Simulation summary

According to rev-vdW-DF2, the surface step Si3H8(ads) → SiH3SiH2(ads) + SiH3(ads) on Co/Si-terminated CoSi(100) with a preadsorbed iPr-amd coverage of 1.3 nm⁻² (1.56 nm² cell, iPr-amd: N,N'-diisopropylacetamidinate) has a length of the breaking Si-Si bond at the TS of 3.57 Å, a ν_imag of the transition state (magnitude, slab frozen) of 133 cm^-1, a q_Bader(ads) at the TS of -0.07 e and a ZPE correction to the forward barrier of -0.01 eV.